Calculated properties

* SnSi4C5 (space group P3m1): PET-OMAD-S (machine-learned potential) formation energy from the elements 0.04 eV atom⁻¹